Compound	System	Method	Remark	Quadrupole coupling C_Q of ¹⁷O [MHz]	Field-gradient asymmetry η
InGaZnO$_{4}$ in a low-density amorphous state at 4.75 g/cm³	O atom (bonded to 1 In and 3 Zn; 3.38 Å from the defect) at an O vacancy (charge +2; the missing O was bonded to 1 In, 1 Ga and 1 Zn; nearest metals Ga at 2.1 Å, In at 2.5 Å, Zn at 2.5 Å, In at 3.3 Å and Ga at 3.4 Å)	r²SCAN	such values missed their lab check; a learned potential made the glass	-1.48	0.46